We ran r2SCAN+D3(BJ) on Sb(Si) in Ge3Si3N8 (#174) (1 in every 6 substituted) (remark: doubtful) and found that its net spin magnetic moment per cell is 0.500 μB and its largest atomic spin magnetic moment is 0.088 μB.
When Ge substituting for As in Al3P2As (P3m1) (1 in 4) is calculated with DFT-PBEsol (remark: doubtful: the moment doesn't fit the electron count, so bands are partly filled on this k-mesh), the net spin magnetic moment per cell is 0.541 μB and the largest atomic spin magnetic moment is 0.121 μB.
When Zn(Al) (site 2 of 2) in InAlN2 (#156) (1 in every 8 substituted) is calculated with DFT-PBEsol (remark: doubtful), the net spin magnetic moment per cell is 0.367 μB and the largest atomic spin magnetic moment is 0.062 μB.
When boron-site zinc in PbB2GeO6 (R-3) (site fraction 1/8) is calculated with AM05 (remark: doubtful: a missing or small moment may come from starting with too little spin, or none), the net spin magnetic moment per cell is 0.000 μB and the largest atomic spin magnetic moment is 0.000 μB.